Within DFT-PBE, CdIn2GeO6 (P-6m2) (at 8 GPa) is found to have a density of states within about 0.2 eV of the Fermi energy of 0.087 states/eV per atom.

Within SCAN, hexagonal close-packed Re is found to have a density of states within about 0.2 eV of the Fermi energy of 0.794 states/eV per atom and a ⟨v_F⟩ of 5.714 10⁵ m/s.

ZrPd₄AuZn₂ (No. 166) (at 10 gigapascals) was studied in DFT (LDA), where its density of states within about 0.2 eV of the Fermi energy equals 0.545 states/eV per atom.

PtBi2 (P31m) (+1.2% biaxial strain in the (0001) plane) was studied in DFT-PBE, where its density of states within about 0.2 eV of the Fermi energy equals 0.445 states/eV per atom and its ⟨σ_∥⟩ (tension positive) equals 1.079 GPa.

Within DFT-r2SCAN, MnFeCo₄Ni₂ (No. 156) ((0001)-plane biaxial strain: +2%) is found to have a density of states within about 0.2 eV of the Fermi energy of 0.625 states/eV per atom, a spin polarization ratio near the Fermi energy of -52.74 % and a maximum spin magnetic moment on a single atom of 3.150 μB.

CoAuCu (No. 156) (at 7.5 gigapascals) was studied in rSCAN, where its density of states within about 0.2 eV of the Fermi energy equals 0.578 states/eV per atom and its maximum spin magnetic moment on a single atom equals 1.976 μB.

Na3SbTe4 (Pm-3m) was studied in revPBE (remark: doubtful), where its density of states within about 0.2 eV of the Fermi energy equals 0.795 states/eV per atom.

Within PBE+SOC, MoWN2 (P4/mmm) (at 2.5 GPa) is found to have a density of states within about 0.2 eV of the Fermi energy of 0.717 states/eV per atom.

Within DFT (LDA), η-Cu₂In (constrained to the Ni₂In lattice) is found to have a density of states within about 0.2 eV of the Fermi energy of 0.182 states/eV per atom.

Within DFT (LDA), SnGe₃Te₄ (No. 6) is found to have a density of states within about 0.2 eV of the Fermi energy of 0.048 states/eV per atom.

Within DFT-PBEsol, fcc Cu is found to have a density of states within about 0.2 eV of the Fermi energy of 0.298 states/eV per atom, a ⟨v_F⟩ of 10.93 10⁵ m/s, a G_H of 58.76 GPa, a Hill-averaged Young's modulus of 157.7 GPa, a C11 of 205.8 GPa and a C12 of 145.8 GPa. Measurements on Cu (Fm-3m) find a shear modulus of 48.3 GPa (293 K, isotropic aggregate), a Young's modulus of 125 GPa (fcc), a C11 of 168.4 GPa (fcc) and a C12 of 121 GPa (single crystal, 300 K).

VNbN₂ (No. 156) (at 3 gigapascals) was studied in WC, where its density of states within about 0.2 eV of the Fermi energy equals 0.541 states/eV per atom and its ⟨v_F⟩ equals 2.677 10⁵ m/s.